Crystal & Space group & System & Method & Result & measured \\
\hline
chalcopyrite silver aluminum disulfide & I-42d, No. 122 & - & r2SCAN+rVV10 & D_calc 3.94 g/cm3; decomposition energy (negative if stable) -61 meV/atom; cohesion energy 4.17 eV per atom & density 3.94 g/cm³ (chalcopyrite) \\
LVOP (LiVO(PO₄)) & Cmme, No. 67 & - & r2SCAN+U & V/N 10.9 Å³/atom & - \\
CeOs₂Si₂ & I4/mmm, No. 139 & spin-unpolarized & r²SCAN & K0 171 GPa & - \\
Mn₃Ti₃O₈ & Imm2, No. 44 & - & r2SCAN+U & formation enthalpy -2.66 eV per atom & - \\
Tl₄TeO₅ & P-1, No. 2 & - & HSE06 & theoretical bandgap energy 1.82 eV & - \\
Eu₂RuGe & Amm2, No. 38 & - & r²SCAN & largest atomic magnetic moment 6.81 μB; saturation magnetization 1.62 T; abs((N_↑ − N_↓)/(N_↑ + N_↓)) at EF 48 %; E(lowest non-FM order) − E(FM) 11 meV per magnetic atom & - \\
RbOsCl₆ & F-43m, No. 216 & - & r2SCAN+rVV10 & D_calc 3.47 g/cm3; decomposition energy (negative if stable) 25 meV/atom; cohesion energy 3.31 eV per atom & - \\
CsKTe & Pbca, No. 61 & - & r²SCAN & D_calc 3.66 g/cm3; cohesion energy 2.50 eV per atom & - \\
lutetium cobalt oxide (LuCoO₃) & Cmcm, No. 63 & - & r2SCAN+U & theoretical bandgap energy 2.28 eV & - \\
Hf₂NbV₆ & P-3m1, No. 164 & - & PBE & formation enthalpy 0.01 eV per atom & - \\
WBrCl₂ & Cmcm, No. 63 & - & r2SCAN+U+rVV10 & D_calc 5.18 g/cm3; decomposition energy (negative if stable) 27 meV/atom & - \\
Zn2AlSbTe2 & Imm2 & - & r2SCAN+rVV10 & V/N 28.5 Å³/atom & - \\